Simulation summary

SiI3 in R-3, No. 148 | r²SCAN | magnetic moment: 0.00 μB/atom
In5B6 in C2/m, No. 12 | r²SCAN | magnetic moment: 0.00 μB/atom